{"compound": "zincblende SiGe", "system": "O-vacancy pair (O_i–V_Si), an ordered alloy, net spin 0 μB at charge 0 and 1 μB at charge -1", "method": "HSE06", "remark": "the same atoms are lower as another defect; such energies were too low in their lab check", "vertical emission energy if radiative (electron capture at charge 0) [eV]": 0.44, "vertical photoionization energy (electron release from charge -1) [eV]": 0.70, "vertical emission energy if radiative (hole capture at charge -1) [eV]": 0.39, "vertical photoionization energy (hole release from charge 0) [eV]": 0.65}
{"compound": "InGaZnO4", "space_group": "P2/m", "system": "Sn on Ga's site next to a vacancy of Zn, with its cations ordered, net spin 1 μB at charge 0 and 0 μB at charge -1", "method": "DD-r2SCAN", "remark": "one charge is never the lowest (negative U); such values missed their lab check", "vertical emission energy if radiative (electron capture at charge 0) [eV]": 1.33, "vertical photoionization energy (electron release from charge -1) [eV]": 3.62, "vertical emission energy if radiative (hole capture at charge -1) [eV]": 0.47, "vertical photoionization energy (hole release from charge 0) [eV]": 2.76}
{"compound": "MgO", "space_group": "Fm-3m", "system": "Cr substituting for Mg (Cr_Mg), net spin 3 μB at charge +1 and 4 μB at charge 0", "method": "DD-r2SCAN", "remark": "such values missed their lab check", "vertical emission energy if radiative (electron capture at charge +1) [eV]": 1.35, "vertical photoionization energy (electron release from charge 0) [eV]": 4.93, "vertical emission energy if radiative (hole capture at charge 0) [eV]": 3.70, "vertical photoionization energy (hole release from charge +1) [eV]": 7.28}
{"compound": "β-Si3N4", "system": "Si-Al pair (Si_N–Al_Si), on the N site with 3 Si neighbours at a mean 1.73 Å, net spin 0 μB at charge +2 and 1 μB at charge +1", "method": "DD-r2SCAN", "remark": "it has rearranged away from the named sites; one charge is never the lowest (negative U); such values missed their lab check", "vertical emission energy if radiative (electron capture at charge +2) [eV]": 3.02, "vertical photoionization energy (electron release from charge +1) [eV]": 6.47, "vertical emission energy if radiative (hole capture at charge +1) [eV]": 0.48, "vertical photoionization energy (hole release from charge +2) [eV]": 3.93}
{"compound": "wurtzite GaN", "system": "H-Mn pair (H_i–Mn_Ga), net spin 3 μB at charge +2 and 4 μB at charge +1", "method": "r2SCAN", "remark": "the pair isn't bound at some charges; such energies were too low in their lab check", "vertical emission energy if radiative (electron capture at charge +2) [eV]": 1.57, "vertical photoionization energy (hole release from charge +2) [eV]": 0.80}
{"compound": "corundum (Al2O3)", "system": "C substituting for O (C_O), net spin 1 μB at charge +3 and 0 μB at charge +2", "method": "HISS", "remark": "it has rearranged away from the named sites; such values missed their lab check", "vertical emission energy if radiative (electron capture at charge +3) [eV]": 4.62, "vertical photoionization energy (electron release from charge +2) [eV]": 8.29, "vertical emission energy if radiative (hole capture at charge +2) [eV]": 1.15, "vertical photoionization energy (hole release from charge +3) [eV]": 4.83}
{"compound": "zincblende GaP", "system": "Li substituting for Ga (Li_Ga), net spin 1 μB at charge -1 and 0 μB at charge -2", "method": "r2SCAN", "remark": "depends on the cell's size; such energies were too low in their lab check", "vertical emission energy if radiative (electron capture at charge -1) [eV]": 1.44, "vertical photoionization energy (electron release from charge -2) [eV]": 1.57, "vertical emission energy if radiative (hole capture at charge -2) [eV]": 0.27, "vertical photoionization energy (hole release from charge -1) [eV]": 0.40}
{"compound": "4H-SiC", "system": "Si-Al pair (Si_C–Al_Si), on the quasi-cubic site of C and the quasi-cubic site of Si, net spin 1 μB at charge 0 and 0 μB at charge -1", "method": "r2SCAN", "remark": "the pair isn't bound at some charges; such energies were too low in their lab check", "vertical emission energy if radiative (electron capture at charge 0) [eV]": 1.09, "vertical photoionization energy (electron release from charge -1) [eV]": 1.88, "vertical emission energy if radiative (hole capture at charge -1) [eV]": 0.73, "vertical photoionization energy (hole release from charge 0) [eV]": 1.52}
{"compound": "tetragonal rutile SnO2", "system": "Ga substituting for Sn (Ga_Sn), net spin 1 μB at charge 0 and 0 μB at charge -1", "method": "DD-r2SCAN", "remark": "such values missed their lab check", "vertical emission energy if radiative (electron capture at charge 0) [eV]": 1.25, "vertical photoionization energy (electron release from charge -1) [eV]": 3.72, "vertical emission energy if radiative (hole capture at charge -1) [eV]": 0.27, "vertical photoionization energy (hole release from charge 0) [eV]": 2.74}
{"compound": "sinoite (Si2N2O)", "system": "vanadium substituting for Si, net spin 1 μB at charge 0 and 2 μB at charge -1", "method": "r2SCAN", "remark": "such energies were too low in their lab check", "vertical emission energy if radiative (electron capture at charge 0) [eV]": 1.83, "vertical photoionization energy (electron release from charge -1) [eV]": 3.56, "vertical emission energy if radiative (hole capture at charge -1) [eV]": 2.07, "vertical photoionization energy (hole release from charge 0) [eV]": 3.80}
{"compound": "m-HfO2", "system": "H-vacancy pair (H_i–V_O), on the O site with 3 Hf neighbours at a mean 2.08 Å, net spin 0 μB at charge +1 and 1 μB at charge 0", "method": "HSE06", "remark": "one charge is never the lowest (negative U); the host also self-traps holes; such energies were too low in their lab check", "vertical emission energy if radiative (hole capture at charge 0) [eV]": 4.33}
{"compound": "BN", "space_group": "F-43m", "system": "vacancy of B, net spin 1 μB at charge -2 and 0 μB at charge -3", "method": "HSE06", "remark": "such energies were too low in their lab check", "vertical emission energy if radiative (electron capture at charge -2) [eV]": 1.71, "vertical photoionization energy (electron release from charge -3) [eV]": 2.77, "vertical emission energy if radiative (hole capture at charge -3) [eV]": 3.01, "vertical photoionization energy (hole release from charge -2) [eV]": 4.08}
{"compound": "monoclinic Ga2O3", "system": "vacancy-F pair (V_Ga–F_O), on the Ga site with 4 O neighbours at a mean 1.84 Å and the O site with 3 Ga neighbours at a mean 1.91 Å, net spin 1 μB at charge -1 and 0 μB at charge -2, in a metastable form at charge -1", "method": "DD-r2SCAN", "remark": "the host also self-traps holes; such values missed their lab check", "vertical emission energy if radiative (hole capture at charge -2) [eV]": 0.99, "vertical photoionization energy (hole release from charge -1) [eV]": 3.80}
{"compound": "diamond (C)", "system": "substitutional Mg dopant (Mg_C), net spin 3 μB at charge +1 and 2 μB at charge 0", "method": "DD-r2SCAN", "remark": "such values missed their lab check", "vertical emission energy if radiative (electron capture at charge +1) [eV]": 3.96, "vertical photoionization energy (electron release from charge 0) [eV]": 4.30, "vertical emission energy if radiative (hole capture at charge 0) [eV]": 1.29, "vertical photoionization energy (hole release from charge +1) [eV]": 1.63}
{"compound": "HfZrO4", "space_group": "Pc", "system": "Cr on Hf's site, net spin 1 μB at charge +1 and 2 μB at charge 0", "method": "DD-r2SCAN", "remark": "such values missed their lab check", "vertical emission energy if radiative (electron capture at charge +1) [eV]": 3.80, "vertical photoionization energy (electron release from charge 0) [eV]": 6.25}
{"compound": "2H-AlN", "system": "N self-interstitial (N_i), net spin 1 μB at charge 0 and 0 μB at charge -1", "method": "DD-r2SCAN", "remark": "such values missed their lab check", "vertical emission energy if radiative (electron capture at charge 0) [eV]": 2.08, "vertical photoionization energy (electron release from charge -1) [eV]": 4.78, "vertical emission energy if radiative (hole capture at charge -1) [eV]": 1.86, "vertical photoionization energy (hole release from charge 0) [eV]": 4.57}
{"compound": "monoclinic ZrO2", "space_group": "P21/c", "system": "C on O's site, on the O site with 3 Zr neighbours at a mean 2.09 Å, net spin 2 μB at charge +2 and 1 μB at charge +1, in a metastable form at charge +1", "method": "HSE06", "remark": "one charge is never the lowest (negative U); the spin is unsure; the host also self-traps holes; such energies were too low in their lab check", "vertical emission energy if radiative (hole capture at charge +1) [eV]": 1.97, "vertical photoionization energy (hole release from charge +2) [eV]": 4.06}
{"compound": "argutite (GeO2)", "system": "Ge vacancy (V_Ge), net spin 2 μB at charge 0 and 1 μB at charge -1", "method": "HSE06", "remark": "the same atoms are lower as another defect; such energies were too low in their lab check", "vertical emission energy if radiative (electron capture at charge 0) [eV]": 0.74, "vertical photoionization energy (electron release from charge -1) [eV]": 3.13, "vertical emission energy if radiative (hole capture at charge -1) [eV]": 0.65, "vertical photoionization energy (hole release from charge 0) [eV]": 3.04}
{"compound": "cuprite (Cu2O)", "system": "Mg substituting for Cu (Mg_Cu), net spin 0 μB at charge +1 and 1 μB at charge 0", "method": "DD-r2SCAN", "remark": "it has rearranged away from the named sites; such values missed their lab check", "vertical emission energy if radiative (electron capture at charge +1) [eV]": 0.52, "vertical photoionization energy (electron release from charge 0) [eV]": 0.80, "vertical emission energy if radiative (hole capture at charge 0) [eV]": 1.34, "vertical photoionization energy (hole release from charge +1) [eV]": 1.63}
{"compound": "diamond cubic Si", "space_group": "Fd-3m", "system": "Sb-Bi pair (Sb_Si–Bi_Si), net spin 0 μB at charge +2 and 1 μB at charge +1", "method": "r2SCAN", "remark": "the pair isn't bound at some charges; depends on the cell's size; such energies were too low in their lab check", "vertical emission energy if radiative (electron capture at charge +2) [eV]": 0.29, "vertical photoionization energy (electron release from charge +1) [eV]": 0.34, "vertical emission energy if radiative (hole capture at charge +1) [eV]": 0.43, "vertical photoionization energy (hole release from charge +2) [eV]": 0.48}
{"compound": "A-type La2O3", "system": "vanadium substituting for La, net spin 1 μB at charge +1 and 2 μB at charge 0", "method": "r2SCAN", "remark": "the host also self-traps holes; such energies were too low in their lab check", "vertical emission energy if radiative (hole capture at charge 0) [eV]": 1.34, "vertical photoionization energy (hole release from charge +1) [eV]": 3.75}
{"compound": "cubic InP", "space_group": "F-43m", "system": "In antisite on the P site (In_P), net spin 3 μB at charge +1 and 2 μB at charge 0", "method": "HSE06", "remark": "such energies were too low in their lab check", "vertical emission energy if radiative (electron capture at charge +1) [eV]": 0.39, "vertical photoionization energy (electron release from charge 0) [eV]": 0.92, "vertical emission energy if radiative (hole capture at charge 0) [eV]": 0.43, "vertical photoionization energy (hole release from charge +1) [eV]": 0.96}
{"compound": "cubic Y2O3", "space_group": "Ia-3", "system": "interstitial H, net spin 0 μB at charge +1 and 1 μB at charge 0", "method": "DD-r2SCAN", "remark": "one charge is never the lowest (negative U); the host also self-traps holes; such values missed their lab check", "vertical emission energy if radiative (hole capture at charge 0) [eV]": 4.39}
{"compound": "diamond-cubic Ge", "space_group": "Fd-3m", "system": "B on Ge's site next to N on Ge's site, net spin 2 μB at charge -2 and 1 μB at charge -3", "method": "HISS", "remark": "one charge is never the lowest (negative U); the spin is unsure; it has rearranged away from the named sites; the pair isn't bound at some charges; such values missed their lab check", "vertical emission energy if radiative (electron capture at charge -2) [eV]": 0.07, "vertical photoionization energy (electron release from charge -3) [eV]": 0.43, "vertical emission energy if radiative (hole capture at charge -3) [eV]": 0.63, "vertical photoionization energy (hole release from charge -2) [eV]": 0.99}